DFT results

Within r2SCAN meta-GGA, the recoil ejection of AlCl2 from the surface of initially clean Al(100) surface with Cl at a coverage of 6.3 × 10¹⁴ cm⁻² (kick along the outward normal to the group AlCl2 as a whole, which has 2 Al-Cl bonds to the surface and whose Al lies 1.81 Å below the highest atom, 1.27 nm² cell at 0 K) is found to have a mean length of its Al-Cl bonds to the surface before the kick of 2.23 Å, a mean r(Al-Cl) in the group before the kick of 2.09 Å, a total Bader charge of the group before recoil of 0.79 e, an initial Bader charge of the Al recoil atom of 2.37 e and a mean Bader charge on the bonded Cl neighbors before the kick of -0.86 e.
Within r²SCAN+rVV10, La/P-codoped HfO$_{2}$ in the antipolar Pbca phase, 9.38 cation% La and 9.38 cation% P (zero stress, one Hf$_{26}$La$_{3}$P$_{3}$O$_{64}$ special quasirandom structure (SQS)) (remark: not checked against measurements) is found to have a total energy relative to monoclinic of 65.7 meV per formula unit.
The reaction Si3H8(g) → Si3H7* + H* (dissociative adsorption) at the two atoms of one dimer (bare Ge and bare Ge) on clean Ge(001)-2×1 (2.56 nm² cell) was studied in r²SCAN+rVV10, where its Si-Ge internuclear distance across the new bond in the optimized product structure equals 2.39 Å and its H-Ge internuclear distance across the new bond in the optimized product structure equals 1.54 Å.
AlH(CH3)2 adsorbed on Al-terminated Al3Ta(110) precovered with 7.2 Br per nm² (1.4 nm² cell) was studied in optB88-vdW//rev-vdW-DF2 (remark: the same calculation in rev-vdW-DF2 missed its lab check on clean surfaces; the surface itself rearranges; the layer rearranges into a lower form than its reference; may include a further rebuilding of the surface; it binds differently on the clean surface), where its shift in adsorption energy vs. the clean surface (positive if weaker) equals 0.45 eV.